Simulation summary

rev-vdW-DF2//r2SCAN+rVV10 run on Ta(110) with 3.3×10¹⁴ cm⁻² Br adsorbed on the terrace, etch step *TaBr2 + *Br → TaBr3(g) (the Ta is an adatom, and takes Br from the terrace), in-plane supercell area: 1.23 nm2 (remark: not checked against measurements; other bonds change too) finished: activation barrier = 0.81 eV, reverse barrier from an intermediate = 0.33 eV